DFT results

W (Im-3m), ordered alloy with Ti substituting for 1 of 16 W atoms, neutral W15Ti cell of symmetry Pm-3m, in tension along [100], other stresses relaxed by r²SCAN => transverse strain (along [010], at 15% tensile strain) -4.2 %, transverse strain (along [010], at 16.4% tensile strain) -4.7 %, transverse strain (along [010], at 17.5% tensile strain) -5.0 %, transverse strain (along [010], at 18.8% tensile strain) -5.5 %, transverse strain (along [010], at 20% tensile strain) -6.0 %
dissociation of adsorbed Mo(CH2CHCHCH2)3 into adsorbed Mo(CH2CHCHCH2)2(CH2CHCHCH) and H on NH-precovered Mo(110) (9.1 NH per nm²), 1.75 nm² cell by rev-vdW-DF2 (remark: this method missed its lab check on clean surfaces' barriers; an adsorbed state may be short-lived; the layer has a lower arrangement that the search missed; the barrier may be too low, as DFT didn't follow the whole path) => activation barrier from the adsorbed reactant 0.99 eV
Os (P6_3/mmc), tin diffusion via vacancies, on Os's site, paired with a vacancy of Os by PBEsol on r2SCAN geometries (remark: not checked against measurements) => migration barrier (within the (001) plane) 3.47 eV, upper bound on the migration barrier (in all three dimensions) 3.63 eV, top of the highest hop in which the guest moves (above the lowest guest-vacancy pair) 1.11 eV, solute-vacancy binding energy (positive if they attract) 0.89 eV
gallium zinc oxide (amorphous, 2 Ga per 1 Zn), O atom (bonded to 3 Ga and 1 Zn; to 2 Ga and 2 Zn without the defect; 2.72 Å from the defect) at an O vacancy holding one H (charge +1; as H on metal; the missing O was bonded to 2 Ga and 2 Zn; nearest metals Ga at 2.2 Å, Zn at 2.4 Å, Ga at 2.4 Å, Zn at 2.6 Å and Ga at 3.5 Å) by HSE06 on r2SCAN geometries (remark: such values missed their lab check; a learned potential made the glass) => quadrupole coupling C_Q of ¹⁷O -3.47 MHz
amorphous In-Ga-Zn oxide (In:Ga:Zn = 2:3:1), In atom (bonded to 5 O; to 6 O without the defect; 2.24 Å from the defect) at an O vacancy holding two H (charge +2; as one H on metal and a hydroxyl; the missing O was bonded to 1 In and 2 Ga; nearest metals Ga at 1.8 Å, In at 2.2 Å, Ga at 2.5 Å, Ga at 3.4 Å and Ga at 3.8 Å) by LAK on r2SCAN geometries (remark: such values missed their lab check, which had only other elements; a learned potential made the glass) => quadrupole coupling C_Q of ¹¹⁵In 144 MHz
SiC (P6_3mc), substitutional O on the C site at the C-core vacancy-type Frank partial, 4H polytype, Burgers vector 1/4[0001], line along ⟨11-20⟩, fault plane (0001), lowest core structure found, one defect per 12.3 Å of line by r²SCAN => distance from O to its nearest atom (at the core, charge +1) 1.73 Å, Löwdin charge of O (at the core, charge +1) -0.72 e, Hirshfeld moment of O (at the core, charge +1) 0.03 μB, distance of its best site from the core's centre (charge +1) 2.2 Å, excess Voronoi volume of its best site in the clean core (charge +1) -8.8 %
SiO2 on Si0.5Ge0.5(001) coherently strained to Si, Si dangling bond (backed by two Si and one Ge, a centre of the Pb family) near the interface, 0.9 Å into the Si0.5Ge0.5 from interface 1, total charge 0, reaction: Si• + HCl → Si-Cl + H by r2SCAN+rVV10 (remark: one path at one site in one model; the released atom ends up bonded, not free; not checked against measurements) => energy of the initial state relative to the neutral dangling bond alone and HCl in the gas 0.07 eV
Q³ α-cristobalite SiO2(101) surface (4.9 SiOH nm⁻²), band of the symmetric C-H stretch of CH3 bonded to O (3 modes per cell) at the reacting site before the step O-Hf(OMe)3* → O-HfH(OMe)2* + H2C=O (earlier: Hf(OMe)4 monomer binds at O-H and loses OMe as MeOH), 1.6 nm² cell by r2SCAN+rVV10 (remark: such values missed their lab check in r2SCAN+rVV10) => harmonic wavenumber (intensity-weighted mean) 2987 cm-1, anharmonic wavenumber (Morse estimate) 2855 cm-1, harmonic wavenumber with D in place of H 2138 cm-1